## wurtzite InN in P6_3mc, Re atom occupying an In lattice site
HSE06 + a hydrogenic model with r2SCAN's band mass results
remark: an unsure finite-size correction; spin-orbit coupling matters here, and is left out; less sure for a partly filled d or f shell; this method missed its lab check
(+/0) thermodynamic transition level above the valence band edge: 0.68 eV
donor ionization energy (+/0): 0.00 eV

## amorphous Ta2O5 film with TiN(001) top and bottom electrodes, Ta atom (bonded to 6 O at 1.81 to 2.24 Å; 3.1 Å into the amorphous Ta2O5 from the electrode's outer plane) in a stack
PBEsol ΔSCF on r2SCAN geometries results
remark: atoms' shifts narrowly missed their lab check; one small model of the interface; a final state screened by an electron from the metal, up to 1 eV under the poorly screened one; the oxide's binding energies are probably too high
ΔBE (Ta 4f, Fermi-referenced solid minus vacuum-referenced TaF5 gas): -9.89 eV

## ZnCl2 on Ru(0001) with 15.7 preadsorbed Zn atoms per nm², 1.02 nm² of surface per periodic cell
optB88-vdW//rev-vdW-DF2 results
remark: the same calculation in rev-vdW-DF2 missed its lab check on clean surfaces; an adsorbed state may be short-lived
E_ads − E_ads(clean surface), positive if weaker: 0.97 eV

## Q³ α-cristobalite SiO2(101) surface (4.9 SiOH nm⁻²), band of the O-H stretch of hydrogen-bonded OH bonded to Si (the lower in wavenumber of 2 such; one mode per cell) at the reacting site after the step O-Ru(C5H5)(CO)2* + H2O → O-Ru(OH)(CO)2* + CpH (earlier: RuCpEt(CO)2 binds at O-H and loses Et as C2H6), cell covering 1.6 square nanometres
GGA-PBEsol results
remark: such values missed their lab check in r2SCAN+rVV10; the product may have lower forms
harmonic wavenumber: 2526 1/cm

## hydroxylated monoclinic ZrO2(-111) surface (4.5 bridging OH/nm²), C atom (bonded to H and 2 N; C-N 1.33 to 1.35 Å) of intact adsorbed 1,2,4-triazole, surface coverage 0.75 nm⁻²
PBEsol ΔSCF on r2SCAN+rVV10 geometries results
remark: its lab check passed, but had no case like this
C 1s binding energy (referenced to the vacuum level of the adsorbate-free surface, calibrated to one measured line): 291.26 eV

## alpha-Al2O3 in R-3c, Zn on Al's site next to interstitial Cu, charge +1, spin 1/2, about C1 symmetry, nucleus: Zn with 6 O at 1.93 to 2.13 Å and 1 Cu at 2.18 Å, part of the defect, 2.18 Å from the atom with the most spin
DD-PBE0 on HSE06 geometries results
eQV_zz/h (⁶⁷Zn): -2.09 MHz
N↑ − N↓ in the atom's Voronoi cell: -0.004 electrons

## reaction of adsorbed Co(tmeda)(C2H5)Cl with adsorbed H to give adsorbed Co(tmeda)Cl and adsorbed C2H6 on Co(0001), tmeda: tetramethylethylenediamine
rev-vdW-DF2 results
remark: this method puts whole depositions too far uphill; a pose with a barely broken bond is lower
reaction energy with each species adsorbed separately: -0.83 eV

## zinc-blende GaAs in F-43m, Cl interstitial, defect charge of +1
r²SCAN results
remark: rough, as an atom is too loosely held to be harmonic
on-site force constant of Cl along the softest direction: 0.8 eV/Å²
intermediate principal on-site spring constant k_mid of chlorine: 5.5 eV/Å²
on-site force constant of Cl along the stiffest direction: 17.7 eV/Å²

## MgO in Fm-3m, Sc on Mg's site next to Ti on Mg's site, charge +1, spin 1, about C2v symmetry
r2SCAN on HSE06 geometries results
total magnesium spin population: 0.04 electrons
total oxygen spin population: 0.29 electrons
total scandium spin population: 0.17 electrons
total titanium spin population: 1.50 electrons

## the reaction 5 AlH3(N(CH3)3)(g) + ZrI4(g) → ZrAl3(s) + 2 AlHI2(g) + 5 N(CH3)3(g) + 13/2 H2(g)
optB88-vdW//rev-vdW-DF2 results
remark: this method missed its lab check, putting depositions too far uphill
ZPE-uncorrected reaction energy (electronic energies only): 1.22 eV
reaction free energy at 200 °C with each gas at 1 bar: -3.54 eV
reaction free energy at 300 °C with each gas at 1 bar: -4.45 eV
reaction free energy at 400 °C with each gas at 1 bar: -5.37 eV

## a-In–Ga–Zn–O with cation ratio In:Ga:Zn = 1:3:6, O atom (bonded to 1 In, 1 Ga and 1 Zn at 1.84 to 2.10 Å), sample 7, generated by quenching, no defect introduced
r²SCAN results
remark: such values missed their lab check; a learned potential made the glass
C_Q(¹⁷O): 4.75 MHz
quadrupole asymmetry parameter η: 0.16

## the gas-phase abstraction MoO2Cl2 + GeH3 → MoO2Cl + GeH3Cl
transition-state theory with Eckart tunneling on CCSD(T)//ωB97X-D3(BJ) results
remark: not checked against measurements; part of the path wasn't followed, so the barrier may be higher; overstated, as the saddle lies below the reactants; its basis overbinds saddles with such heavy atoms, so the barrier is probably too low
log10 k_HPL at 100 °C (k in cm³/molecule/s): -13.0
log10 k_HPL at 200 °C (k in cm³/molecule/s): -13.2
log10 k_HPL at 300 °C (k in cm³/molecule/s): -13.3
log10 k_HPL at 400 °C (k in cm³/molecule/s): -13.3

## Si–N bond-breaking reaction in the etching of SiCN by aqueous OH⁻ with N(CH3)4⁺, modeled by the Si(CH3)(OH)2-NHSiH3 cluster, 3 extra explicit H2O, [preassociated etchant] = 1 M, associative mechanism
ωB97M-V/C-PCM//B3LYP-D4 results
remark: this method missed its lab check; the change with temperature is unreliable; ωB97M-V's Si-N barriers are far below those from measured etch rates
log10 of the Eyring rate constant per bond (s⁻¹) at 80 °C and 1 M preassociated etchant: 2.9

## the aqueous reaction NH2OH + GeH(OH)(GeH3)2 → GeH(OH)(GeH3)(ONH2) + GeH4, undissociated molecules at 1 mol/L in pure water, no explicit solvent
DLPNO-CCSD(T)/CBS//B3LYP-D4 plus ωB97M-V/SMD solvation results
remark: checked against only a few measurements
ΔG of reaction (25 °C): -4.7 kJ mol⁻¹

## ZrC in Fm-3m, vacancy-mediated migration of Pt, C-substitutional, in a pair with V_C, rich limits at Δμi = 0 or zero vacancy formation energy, whichever is reached first, without other compounds
r²SCAN results
remark: this method missed its lab check; diffusion in real samples may be far faster
Ea for diffusion, equilibrium cv, Zr-rich: 3.29 eV
Ea for diffusion, equilibrium cv, C-rich: 4.43 eV

## 1T-HfS2 in P-3m1, Ti interstitial
r2SCAN+rVV10 with HSE06 band edges results
remark: a lower state may be missing; a charge may not be stable
0–0 transition energy for electron capture starting from charge state +3: 0.95 eV
lattice relaxation energy for electron capture by the +3 charge state: 0.22 eV
mean phonon energy of the q → q − 1 electron-capture transition with q = +3: 36 meV
Huang–Rhys factor S (lower bound, electron capture, q = +3): 6.0
classical electron capture barrier for charge state +3: 0.62 eV
spectral width of the emission at T = 300 K (e⁻ capture, initial q = +3): 0.27 eV

## gaseous SiMe2, name: dimethylsilicon
G0W0@ωB97X-D3(BJ)//ωB97X-D3(BJ) results
remark: not checked against measurements
electron binding energy of occupied level 6, numbered downward from the highest with degenerate levels taken together: 22.1 eV
electron binding energy of occupied level 7, numbered downward from the highest with degenerate levels taken together: 22.9 eV

## amorphous In-Ga-Zn oxide (In:Ga:Zn = 1:4:1), O atom (bonded to 3 Ga; 2.57 Å from the defect) at interstitial H (charge -1; as H on metal; nearest metals Ga at 1.6 Å, Ga at 1.8 Å, Zn at 2.8 Å, Ga at 3.1 Å and In at 3.2 Å)
r²SCAN results
remark: such values missed their lab check; a learned potential made the glass; usually not the lowest form at this charge
C_Q(¹⁷O): 6.12 MHz
quadrupole asymmetry parameter η: 0.02

## Zn_Mo defect at a depth of 0.1 Å in Mo/Si-terminated tetragonal MoSi2(110)
rev-vdW-DF2 results
remark: this method missed its lab check on pure metals
energy to replace one molybdenum atom with zinc using the elemental solids as reservoirs: 0.80 eV
energy of segregation from the corresponding site 4.6 Å deep to this site (negative if favorable): -2.82 eV

## initially bare rutile GeO2(110), after adsorbing 0.9 HCl per nm², 1.07 nm² cell
r2SCAN+rVV10 results
remark: sensitive to the slab's thickness
mean Bader charge of added Cl bonded to 1 Ge: -0.57 e
mean Cl-Ge bond distance for added Cl coordinated to 1 Ge: 2.233 angstrom

## zinc blende AlN with Ca on 8.33% of the cation sites and Sn on 8.33% of the cation sites, stress-free, one quasi-random Al40Ca4Sn4N48 cell
DFT-LDA results
remark: not checked against measurements
total energy difference with respect to the wurtzite phase: 34.5 meV per formula unit

## BN in F-43m, complex formed by a Mg atom occupying a B lattice site and a Be atom occupying a B lattice site, charge -1, spin 1/2, about Cs symmetry, nucleus: Mg with 4 N at 1.82 to 1.85 Å, part of the defect, 1.85 Å from the atom with the most spin
HSE results
²⁵Mg quadrupolar coupling constant CQ: 13.7 MHz
η: 0.34
N↑ − N↓ in the atom's Voronoi cell: 0.034 electrons
p-orbital spin population in the atom's PAW sphere: 0.019 electrons
d-orbital spin population in the atom's PAW sphere: 0.011 electrons

## (Mg, Mo) co-doped monoclinic HfO2 (P21/c) with 3.12% Mg and 3.12% Mo on the cation sites, zero stress, one Hf30MgMoO64 special quasirandom structure (SQS)
DFT-LDA results
mean static relative permittivity at constant strain: 18.2
smallest principal value of εr^S (static): 14.8
intermediate principal value of the clamped static dielectric tensor: 18.9
maximum principal static dielectric constant, strain-clamped: 21.0

## thermal ALD of CoSi2 on Si-terminated CoSi2(111) from Co(iPr-amd)2, then SiH4, doses: 10 Pa for 2 s then 100 Pa for 10 s, with 5 s purges, iPr-amd: N,N'-diisopropylacetamidinate
a mean-field microkinetic model on rev-vdW-DF2 (worse than guessing on published processes) results
remark: this model missed its lab check; growth from the precursor alone may be false; the precursor already loosens a ligand as it lands; the model has no sink for the precursor's carbon, so any that stays limits growth; saturation is unsure, as dense layers rebuild the surface; unlimited, CVD-like growth from an endless supply of gas, with solid C favoured; not yet steady
net per-cycle Co growth at 300 °C: 0.88 atoms/nm²
net per-cycle Si growth at 300 °C: 1.8 atoms/nm²
net per-cycle Co growth at 400 °C: 2.3 atoms/nm²
net per-cycle Si growth at 400 °C: 4.7 atoms/nm²